Computed values

With DFT (PBEsol), we obtain for Co in P63/mmc (fully relaxed (11-22)[-1-123] shear deformation) a d(Co–Co) (most elongated Co–Co bond, shear strain γ = 14%) of 2.656 Å, a d(Co–Co) (most elongated Co–Co bond, shear strain γ = 14.9%) of 2.674 Å, a d(Co–Co) (most elongated Co–Co bond, shear strain γ = 15.8%) of 2.694 Å and a d(Co–Co) (most elongated Co–Co bond, shear strain γ = 17.5%) of 2.737 Å.